Simulation summary

When ScInMnSe₃ [Cmcm, #63] is calculated with PET-OMat-S (machine-learned potential) (remark: not the ground state), the ΔHf is -0.93 eV atom⁻¹. When Nb₂C [P3̄m1, #164] is calculated with GGA-PBEsol, the lattice parameter a is 3.108 angstrom, the length of lattice vector c is 4.947 angstrom, the mass per unit volume is 7.940 g/cm³, the mean distance to the closest neighbouring atom is 2.179 angstrom and the closest atom–atom distance is 2.179 angstrom. As measured, it has a = 3.128, c = 4.974 Å (Mo2C type, pseudohexagonal) and a density of 7.85 g/cm³ (Mo2C type, x-ray). When ScPtAl [Pnma, #62] is calculated with r²SCAN, the ΔHf is -1.25 eV atom⁻¹. We ran HSE06 on La3YBi2Sb2 [Cmmm] (remark: doubtful: it includes the strain energy of another functional's geometry) and found that its ΔHf is -1.37 eV atom⁻¹. When Cd substituting for Se (site 1 of 2) in epsilon-InSe [P-6m2] (1 in 16) is calculated with MACE-MPA-0 (machine-learned potential) (remark: doubtful: it includes the strain energy of another functional's geometry), the substitution energy is 2.09 eV. When a neutral O vacancy in Hf6O [R-3] (28-atom cell, O-rich) is calculated with r²SCAN (remark: doubtful), the defect formation enthalpy ΔHf is 6.19 eV. We ran r2SCAN+SOC on a neutral N vacancy (site 4 of 7) in HfZr4Nb2N7 [Cm] (42-atom cell) and found that its electronic density of states near the Fermi level (within about 0.4 eV) is 0.328 states/eV per atom. When Nb substituting for Zr in ZrTaO₄ [P1̄, #2] (site fraction 1/6) is calculated with PBEsol+DMFT, the largest screened d-shell local moment in the paramagnetic phase is 0.174 μ_B and the largest instantaneous d-electron local moment is 1.475 μ_B. When Ga substituting for Ca in scheelite-type CaMoO₄ (site fraction 1/4) is calculated with GGA-PBEsol (remark: doubtful: differences from other cells or methods may come from unequal k-meshes, smearings or other settings), the maximum site-projected spin moment is 0.151 μ_B. When YAgSn [P6₃mc, #186] is calculated with GGA-PBEsol, the electronic density of states near the Fermi level (within about 0.2 eV) is 0.180 states/eV per atom. When Ti substituting for Ta (8-fold site) in TaMo [I4/mmm, #139] (site fraction 1/16) is calculated with r2SCAN+SOC, the electronic density of states near the Fermi level (within about 0.4 eV) is 0.692 states/eV per atom. When the (100) surface of ZrTiPd [P4/nmm] (7.9 Å film) is calculated with LDA, the E_vac − EF is 3.93 eV. We ran rMS-RPBEl on the (001) rock-salt ThC surface (thickness t = 13.2 Å) and found that its electronic density of states near the Fermi level (within about 0.2 eV) is 0.368 states/eV per atom. When LaCo4Al [P-6m2] is calculated with HISS (remark: doubtful: the cell isn't fully relaxed), the electronic density of states near the Fermi level (within about 0.4 eV) is 0.402 states/eV per atom, the DOS spin polarization near EF is -15.39 % and the maximum site-projected spin moment is 2.369 μ_B. When the (100) NbAsO₅ surface [P4/n, #85] (thickness t = 13.2 Å) is calculated with HSE12+SOC, the computed lowest direct bandgap is 4.777 eV. We ran LDA on Pt substituting for Au (14-fold site) in CaY2Au3 [P4/mmm] (1 in 12) and found that its electronic density of states near the Fermi level (within about 0.4 eV) is 0.613 states/eV per atom.